Calculations on the (100) surface of Ag4Al5 (I4/mmm) (4.3 Å film) with hybrid DFT (HSE06) (remark: doubtful) yield a DOS near EF (about ±0.2 eV) of 0.186 states/eV per atom.

Calculations on the (10-10) facet of Y2Mg4Ca3 (P-3m1) (9.5 Å thick layer) with DFT-PBEsol yield a DOS near EF (about ±0.2 eV) of 1.237 states/eV per atom.

Calculations on the (11-20) facet of Bi2Ti3HfP2 (P3m1) (9.2 Å thick layer) with BEEF-vdW yield a DOS near EF (about ±0.2 eV) of 0.598 states/eV per atom.

With r2SCAN+SOC, we obtain for the (001) facet of InMgCa (Pnma) (17.5 Å thick layer) a DOS near EF (about ±0.2 eV) of 0.694 states/eV per atom.

With r2SCAN+SOC, we obtain for the (001) facet of SnNb2 (I4/mmm) (4.5 Å thick layer) a DOS near EF (about ±0.2 eV) of 1.213 states/eV per atom.

Calculations on the (11-20) facet of MoTi3C4 (R-3m) (4.6 Å thick layer) with DFT (r2SCAN) yield a DOS near EF (about ±0.2 eV) of 0.465 states/eV per atom.

With HSE12s, we obtain for the (100) facet of SnPd6Te2 (I4mm) (8.0 Å thick layer) a DOS near EF (about ±0.2 eV) of 0.451 states/eV per atom.

Calculations on the (001) surface of rock-salt InSe (Fm-3m) (14.5 Å film) with TASK yield a DOS near EF (about ±0.2 eV) of 0.390 states/eV per atom.

With DFT-PBEsol, we obtain for the (10-10) facet of In2Mg (P-62m) (19.4 Å thick layer) a DOS near EF (about ±0.2 eV) of 0.511 states/eV per atom.

Calculations on PtSeTe (P21/m) with DFT-PBEsol yield a DOS near EF (about ±0.2 eV) of 0.351 states/eV per atom.

With MS1, we obtain for the (11-20) facet of GaTi2C (R-3m) (4.6 Å thick layer) a DOS near EF (about ±0.2 eV) of 0.710 states/eV per atom.

With hybrid DFT (HSE06), we obtain for Mo3W4 (R3m) a DOS near EF (about ±0.2 eV) of 0.355 states/eV per atom.